Computed values

LiNiOS in P3m1 / DFT-PBEsol / average DOS within approximately ±0.4 eV of the Fermi level 0.506 states/eV per atom